rhombohedral iridium triiodide (IrI3) (R-3, rhombohedral)
functional: r2SCAN+rVV10
ΔEf: -0.5 eV per atom